| Compound | System | Method | Remark | Reaction barrier measured from the adsorbed initial state [eV] | E(TS) − E(separated reactants) [eV] | Reverse activation barrier with respect to the adsorbed final state [eV] |
|---|---|---|---|---|---|---|
| low-cristobalite SiO2(101) carrying 4.9 single silanol (≡Si–OH) sites per nm² | etch step (*CH2)SiF(CH3)2 + HF(g) → *CH3 + SiF2(CH3)2(g) (HF breaking the last Si-C back bond), lateral cell size: 1.63 nm² | HSE06-D3(BJ)//r2SCAN+rVV10 with a CCSD(T) cluster correction | r2SCAN+rVV10 missed its lab check on barriers | 1.78 | 1.49 | 3.00 |